Calculated properties

At the LAK level, Ge1 Os1 Zr1 (space group P6̄2m) (r2SCAN-optimized geometry) shows a ballistic conductance per area (across the (0001) plane) of 0.731 ×10¹⁵ S/m², a ballistic conductance per area (across the (10-10) plane) of 0.247 ×10¹⁵ S/m², a ballistic conductance per area (across the (11-20) plane) of 0.247 ×10¹⁵ S/m² and a ballistic conductance per area (across the (10-11) plane) of 0.648 ×10¹⁵ S/m².

According to HISS, near-interface V_O, monoclinic HfO₂(001) on amorphous SiO₂ (2.0 Å from interface 1 in a-SiO₂, coordinated by 2 Si) (remark: one site in one model; a nearby site is lower; a lower state of another sort isn't counted; the same calculation in HSE06 missed its lab check) has a transition level above valence band of monoclinic HfO2 (+2/0) of 4.91 eV.

At the HSE06 level, a near-interface C dangling bond with three Si back-bonds at SiO₂ on both polar faces of 4H-SiC, in model 3 (1.0 Å into the 4H-SiC from its (0001̄) carbon-face interface with SiO₂ (interface 2)) (remark: one site in one model; shallow levels aren't counted) shows a stable charge with the Fermi level at the VBM of 4H-SiC of 0.00 e and a stable charge with the Fermi level at the CBM of 4H-SiC of -1 e.

According to rev-vdW-DF2, CHCHCHCHCHC adsorbed on an aluminum-terminated γ-TiAl(110) slab (remark: this method missed its lab check) has a formation energy (against CH4(g) and H2(g)) of 6.26 eV.

At the ωB97M-V/SMD//B3LYP-D4 level, the aqueous reaction CH3C(O)OOH + Ge(SiH3)3(OSiH3) → CH3COOH + Ge(SiH3)2(OSiH3)2 (undissociated molecules at 1 mol/L in pure water, no explicit solvent) (remark: checked against only a few measurements) shows a Gibbs energy of reaction at 25 °C of -442.3 kJ/mol and an electronic energy of reaction of -449.7 kJ/mol.

At the HSE06 on r2SCAN geometries level, an O atom (bonded to 1 In, 1 Ga and 2 Zn; 2.49 Å from the defect) at interstitial H (charge +1; as a hydroxyl; nearest metals Ga at 2.4 Å, Zn at 2.5 Å, Zn at 2.7 Å, Zn at 2.8 Å and Ga at 3.0 Å) in amorphous InGaZnO4 (remark: such values missed their lab check; a learned potential made the glass) shows a quadrupole coupling C_Q of ¹⁷O of -3.09 MHz.

At the r2SCAN+rVV10 level, HF on unpassivated RuO₂(110) (coverage 0.85 per nm², reacted: split into F (on Ru) and H (on O), 1 F-H bond opened) (remark: the slab's magnetism is unchecked; the slab's magnetism is probably much exaggerated) shows a nonlocal dispersion term of the adsorption energy of -0.12 eV.

According to PBE0-D3(BJ)/SMD//B3LYP-D4, the aqueous reaction H2O + Si(OH)3(CH2Si(OH)3) → Si(OH)3(CH3) + Si(OH)4 (undissociated molecules at 1 mol/L in pure water, no explicit solvent) (remark: checked against only a few measurements) has a Gibbs energy of reaction at 25 °C of -86.8 kJ/mol.

According to PBE0-D3(BJ)//ωB97X-D3(BJ), the gas-phase dipolar dissociation e⁻ + NS → N⁺ + S⁻ + e⁻ (remark: not checked against measurements) has a thermochemical threshold energy at 0 K of 17.43 eV.

According to GGA-PBEsol, wurtzite-type AlN with calcium substituted on 25% and zirconium on 25% of the cation sites (fully relaxed, single Al₂₄Ca₁₂Zr₁₂N₄₈ SQS, single domain) (remark: the same calculation in r2SCAN+rVV10 missed its lab check) has a piezoelectric constant d33 of 52.9 pm/V, a piezoelectric constant d31 of -17.7 pm/V, a piezoelectric constant d15 of -4.1 pm/V and a piezoelectric constant d33,f of a clamped film (along c) of 23.91 pm/V.

At the HSE06 level, the complex formed by a single vacancy and a substitutional N impurity in silicon-I (charge 0, spin 1/2, about Cs symmetry, nucleus: Si with 4 Si at 2.36 Å, 3.8 Å from the atom with the most spin) shows a net spin on the atom (in its Voronoi cell) of 0.036 electrons, a net s spin on the atom (in its PAW sphere) of 0.003 electrons, a net p spin on the atom (in its PAW sphere) of 0.013 electrons and a net d spin on the atom (in its PAW sphere) of 0.001 electrons.

At the ωB97M-V//ωB97X-D3(BJ) level, the gas-phase dissociation Co(MeCp)2⁻ → Co(MeCp) + MeCp⁻ (remark: not checked against measurements) shows a dissociation energy at 0 K of 2.75 eV.